DFT results

crystal  symmetry  method  remark  relative total energy (Cmc21 phase taken as zero) [meV/atom]
BiPd intermetallic  R-3m, No. 166  WC  doubtful: it includes the strain energy of another functional's geometry  168.1